First-principles data

1. rock-salt InN (Fm-3m), As substituting for In, 1 in 16: DFT (PBEsol) density of states within about 0.4 eV of the Fermi energy 0.038 states/eV per atom
2. Ti4InC2P (P-6m2), Ta_Ti center (site 2 of 2), 1 in 16: HISS density of states within about 0.4 eV of the Fermi energy 0.300 states/eV per atom
3. VRu2Ga (P4_2/mmc): MS2 density of states within about 0.4 eV of the Fermi energy 0.347 states/eV per atom
4. EuPtGe (P2_13): DFT (r2SCAN) density of states within about 0.4 eV of the Fermi energy 2.239 states/eV per atom, spin polarization near EF 89.70 %, highest spin magnetic moment among all atomic sites 6.863 μB
5. Sc3Rh7P4 (C2/m), neutral V_Rh center (site 2 of 4), 28-atom cell: vdW-DF-C09 (remark: doubtful: the average over energy may be far from the value at the Fermi level itself, and can even change the other way) density of states within about 0.4 eV of the Fermi energy 0.548 states/eV per atom
6. Pt2Sn3 (P6_3/mmc), Ru_Sn center (10-fold site), 16.7% Ru: hybrid DFT (HSE06) density of states within about 0.4 eV of the Fermi energy 0.404 states/eV per atom
7. Ta2NbWSe8 (Pmm2), Bi_Se center (next to 1 Ta and 2 W), 1 in 16: DFT-LDA density of states within about 0.4 eV of the Fermi energy 0.601 states/eV per atom
8. NbW3Co4Ge4 (Pm): r²SCAN+rVV10 density of states within about 0.4 eV of the Fermi energy 0.634 states/eV per atom
9. MoPd6Zn (P4/mmm), neutral Zn_Mo center, 32-atom cell: HSE12 density of states within about 0.4 eV of the Fermi energy 0.330 states/eV per atom
10. CrAl7 (Fm-3m), neutral Cr vacancy, 32-atom cell: AM05 density of states within about 0.4 eV of the Fermi energy 0.471 states/eV per atom, spin polarization near EF -1.55 %, total spin magnetic moment of the cell 7.985 μB, highest spin magnetic moment among all atomic sites 2.656 μB
11. antiperovskite Sc3InN (Pm-3m), O_N center, 1 in 8: r²SCAN+SOC density of states within about 0.4 eV of the Fermi energy 0.493 states/eV per atom
12. ordered Sn0.5Si3.5C (Cm): optB88-vdW density of states within about 0.4 eV of the Fermi energy 0.042 states/eV per atom
13. Ti3AlGa (Cm): DFT (r2SCAN) density of states within about 0.4 eV of the Fermi energy 0.634 states/eV per atom, spin polarization near EF -10.19 %, highest spin magnetic moment among all atomic sites 0.573 μB
14. Si3CSn2 (Cm): hybrid DFT (HSE06) density of states within about 0.4 eV of the Fermi energy 0.036 states/eV per atom
15. Sn5Si2Ge7 (R3m), neutral V_Ge center (site 4 of 7), 42-atom cell: hybrid DFT (HSE06) density of states within about 0.4 eV of the Fermi energy 0.156 states/eV per atom
16. UCo5Si3 (P4/mmm), Ru substituting for Co (14-fold site), 5% Ru: DFT (PBEsol) (remark: doubtful) density of states within about 0.4 eV of the Fermi energy 1.472 states/eV per atom, spin polarization near EF 24.74 %, total spin magnetic moment of the cell 13.35 μB, highest spin magnetic moment among all atomic sites 1.357 μB
17. Sc5Sn3 (P6_3/mcm): r²SCAN+SOC density of states within about 0.4 eV of the Fermi energy 0.669 states/eV per atom
18. La3AgN (Cmcm), neutral N interstitial, 30-atom cell: DFT (r2SCAN) density of states within about 0.4 eV of the Fermi energy 0.821 states/eV per atom
19. U4Re7Si6 (Im-3m): rVV10+SOC density of states within about 0.4 eV of the Fermi energy 0.896 states/eV per atom
20. Y6As5Bi (C2/m): DFT (r2SCAN) density of states within about 0.4 eV of the Fermi energy 0.101 states/eV per atom
21. Ta3Ru4Ga (C2/m): hybrid DFT (HSE06) density of states within about 0.4 eV of the Fermi energy 0.455 states/eV per atom
22. TiMo6Al (C2/m): DFT (r2SCAN) density of states within about 0.4 eV of the Fermi energy 0.693 states/eV per atom
23. IrCo5Ni (I4mm), Au_Ir center, 1 in 5: r²SCAN+rVV10 density of states within about 0.4 eV of the Fermi energy 0.908 states/eV per atom, spin polarization near EF -56.75 %, total spin magnetic moment of the cell 52.84 μB, highest spin magnetic moment among all atomic sites 2.014 μB
24. WCoGe2Si2 (P4/mmm), neutral Ge vacancy, 24-atom cell: optB88-vdW density of states within about 0.4 eV of the Fermi energy 0.320 states/eV per atom